Computed values

[HISS] WPt5Cu4 [P4/mmm, No. 123], (110) surface, 7.8 Å thick film: D(E) averaged from about 0.2 eV below to about 0.2 eV above E_F = 0.318 states/eV per atom
[HSE06] CaMg2Zn9 [C2/m, No. 12], (100) surface, 12.7 Å thick film: D(E) averaged from about 0.2 eV below to about 0.2 eV above E_F = 0.262 states/eV per atom
[optB86b-vdW] IrSn2 [Fm-3m, No. 225]: D(E) averaged from about 0.2 eV below to about 0.2 eV above E_F = 0.449 states/eV per atom, average v_F = 7.478 10⁵ m/s
[HSE06] TaV2W3 [P4/mmm, No. 123]: D(E) averaged from about 0.2 eV below to about 0.2 eV above E_F = 0.694 states/eV per atom
[PBEsol+SOC] CrMnRuSb [F-43m, No. 216] (remark: doubtful): D(E) averaged from about 0.2 eV below to about 0.2 eV above E_F = 0.450 states/eV per atom, maximum atom-resolved spin moment = 3.134 Bohr magnetons, magnitude of the largest atomic orbital magnetic moment = 0.026 Bohr magnetons
[MS1] Mo2Zn [P-3m1]: D(E) averaged from about 0.2 eV below to about 0.2 eV above E_F = 0.355 states/eV per atom, average v_F = 5.830 10⁵ m/s
[LDA] Hf4FeSi [P4/mcc, No. 124], (101) surface, 8.2 Å thick film: D(E) averaged from about 0.2 eV below to about 0.2 eV above E_F = 1.117 states/eV per atom
[r²SCAN+rVV10] MoRh3Al2 [P4/mmm], (110) surface, 8.1 Å film: D(E) averaged from about 0.2 eV below to about 0.2 eV above E_F = 0.558 states/eV per atom
[HSE06] Ba4Rh2AuZn [P-6m2, No. 187], (11-20) surface, 9.0 Å thick film: D(E) averaged from about 0.2 eV below to about 0.2 eV above E_F = 0.514 states/eV per atom
[r2SCAN] Y2PdSe [R-3m, No. 166], (11-20) surface, 7.9 Å thick film: D(E) averaged from about 0.2 eV below to about 0.2 eV above E_F = 0.332 states/eV per atom
[PBEsol] Fe2Co3Ni2, (100) film, ~8 Å thick, indexed on the ordered crystal's axes, outermost Fe replaced by Mn: D(E) averaged from about 0.2 eV below to about 0.2 eV above E_F = 1.169 states/eV per atom, spin polarization near E_F = -68.61 %, maximum atom-resolved spin moment = 3.776 Bohr magnetons
[HSE06] Ca2NiCuSn4 [Amm2, No. 38], (010) surface, 4.4 Å thick film: D(E) averaged from about 0.2 eV below to about 0.2 eV above E_F = 0.278 states/eV per atom
[r²SCAN+SOC] Nb3Cr [Fm-3m, No. 225], (110) surface, 9.0 Å thick film: D(E) averaged from about 0.2 eV below to about 0.2 eV above E_F = 1.115 states/eV per atom
[PBEsol] YZrCo2 [P4/mmm], (110) surface, 4.5 Å film (remark: doubtful): D(E) averaged from about 0.2 eV below to about 0.2 eV above E_F = 1.079 states/eV per atom
[LDA] NbMnFeAl [F-43m], (110) surface, 4.2 Å film: D(E) averaged from about 0.2 eV below to about 0.2 eV above E_F = 1.162 states/eV per atom, spin polarization near E_F = -38.47 %, maximum atom-resolved spin moment = 1.957 Bohr magnetons
[PBEsol] Sc2Pd2Ge [C2/c]: D(E) averaged from about 0.2 eV below to about 0.2 eV above E_F = 0.519 states/eV per atom, Hill shear modulus = 43.75 GPa, E_Hill = 117.5 GPa, ν_VRH = 0.343, isotropic aggregate V_P = 5.025 km s⁻¹, transverse acoustic velocity v_T in polycrystalline form = 2.459 km s⁻¹
[HSE06] MnCuGa [P-6m2, No. 187], (11-20) surface, 4.1 Å thick film: D(E) averaged from about 0.2 eV below to about 0.2 eV above E_F = 0.430 states/eV per atom, spin polarization near E_F = -38.01 %, maximum atom-resolved spin moment = 4.182 Bohr magnetons
[SOGGA] ZrCoGe [Pnma, No. 62], (001) surface, 3.6 Å thick film: D(E) averaged from about 0.2 eV below to about 0.2 eV above E_F = 1.133 states/eV per atom
[HSEsol] MgSc3In2, (10-10) film, t_film ≈ 9 Å, surface ∥ parent {211}_cubic, outermost In → Ga: D(E) averaged from about 0.2 eV below to about 0.2 eV above E_F = 0.690 states/eV per atom
[PBEsol] Pt3Cu2 [P-3m1, No. 164], (10-10) surface, 7.0 Å thick film: D(E) averaged from about 0.2 eV below to about 0.2 eV above E_F = 1.082 states/eV per atom
[r2SCAN] TiRh2Sn [I4/mmm, No. 139], (100) surface, 6.1 Å thick film: D(E) averaged from about 0.2 eV below to about 0.2 eV above E_F = 0.776 states/eV per atom
[r2SCAN] Ba4SrZn5 [P4/mmm], (110) surface, 5.6 Å film: D(E) averaged from about 0.2 eV below to about 0.2 eV above E_F = 1.043 states/eV per atom
[PBEsol] ZrCoPt2 [I4/mmm, No. 139], (100) surface, 3.9 Å thick film: D(E) averaged from about 0.2 eV below to about 0.2 eV above E_F = 0.943 states/eV per atom, maximum atom-resolved spin moment = 1.274 Bohr magnetons
[PBEsol] In4GeS3 [I4/mmm, No. 139], (100) surface, 13.9 Å thick film: D(E) averaged from about 0.2 eV below to about 0.2 eV above E_F = 0.249 states/eV per atom